Computed values

Q: What does PBE0-1/3 give for AlBP2 [P3m1] (ε_[1-100] = +1%, uniaxial)?
A: The calculated bandgap is 2.33 eV.

Q: What does r2SCAN give for Pb3Nb2O8 [R-3m]?
A: The directionally averaged hole effective mass (harmonic mean) is 0.929 m₀.

Q: What does r2SCAN+SOC give for Y3AsBi2 [P-3m1] (on the lattice of Y3PBi2)?
A: The D(E) averaged from about 0.2 eV below to about 0.2 eV above EF is 0.170 states/eV per atom.

Task: estimate the rVV10 result for TaN2F4 [P-1] (ε_[001] = -1.5%, uniaxial).
Answer: frequency of the lowest Γ-point optical mode (negative values denote imaginary frequencies) 24.44 cm⁻¹